- Y2Pd2O5 (P42/m), on the lattice of Y2Co2O5: PET-OMat-S (machine-learned potential) elastic constant C44 46.74 GPa, Hill-averaged Poisson ratio 0.358, longitudinal acoustic velocity (polycrystalline average) 6.247 km s⁻¹, isotropic aggregate VS 2.938 km s⁻¹, Debye temperature derived from elastic moduli 432.8 K
- Cs2PoI6 (Fm-3m): HSE06 calculated minimum direct band gap 2.591 eV
- hafnium(IV) chloride (P2/c, no. 13), -1% biaxial strain parallel to (001): PET-MAD-S 1.6+D3(BJ) (machine-learned potential) strain energy 0.424 meV atom⁻¹, mean in-plane normal stress in the tension-positive convention -0.265 GPa
- Mo2WRu4Co (C2/m, no. 12), under 10 GPa: r²SCAN distance from ruthenium to the furthest atom in its first coordination sphere 2.692 Å, volume change -3.004 %
- VPd3 (P6_3/mmc, no. 194), under biaxial strain of +1.5% in the (0001) plane, other dimensions fixed: SevenNet-0 (machine-learned potential) strain energy 7.582 meV atom⁻¹, mean in-plane normal stress in the tension-positive convention 5.260 GPa
- Mg2BeZn2Te5 (I-4m2, no. 119), uniaxial [110] strain of -2.4%: optB86b-vdW strain energy 1.740 meV atom⁻¹, σ (uniaxial, tension positive) -0.754 GPa
- Cu2ZnSnS4 (Pmn21), +2.4% biaxial strain in the (010) plane, other dimensions held: PBEsol strain energy 11.49 meV atom⁻¹, mean in-plane normal stress in the tension-positive convention 3.940 GPa
- 3C-carborundum, +2% biaxial strain parallel to (111): AM05 mh* (harmonic average over directions) 0.508 m₀, strain energy 14.27 meV atom⁻¹, mean in-plane normal stress in the tension-positive convention 10.91 GPa [experiment: unstrained SiC (3C, F-43m): hole mass 0.45 m_e]
- SrAuAs (P-6m2, no. 187): HSE03+SOC calculated bandgap 0.00 eV
- MgMnMo2O8 (P2): HSE06 a-axis length 4.750 Å, unit-cell parameter b 5.739 Å, c-axis length 4.912 Å, density 4.950 g/cc, mean nearest-neighbor separation 1.852 Å, lattice parameter β (conventional cell) 90.38 °
- MnF2 (P4/nbm): B3LYP magnetization M 0.00 Bohr magnetons per atom
- Pt5NiSnSi2 (I-4m2, no. 119), in the Pt5NiGeSi2 lattice: AM05 density of states N(E) averaged over approximately EF ± 0.2 eV 0.325 states/eV per atom
- KLaZr2O6 (C2/m, no. 12): r²SCAN average nearest-neighbor distance at the 5-coordinate Zr site 2.057 Å
- MnAg3 (P4/nmm): MS-B86bl density of states N(E) averaged over approximately EF ± 0.2 eV 0.444 states/eV per atom, spin polarisation of the electronic states near the Fermi level -27.86 %, max. atomic spin moment ms 3.700 Bohr magnetons
- AgCuHgSnTe4 (I-4, no. 82): r²SCAN formation energy -0.19 eV per atom
- Sc4PtZnAlGa (R3m, no. 160): PET-OMat-S (machine-learned potential) (remark: without LO-TO splitting) maximum zone-center phonon frequency (no LO-TO splitting) 291 1/cm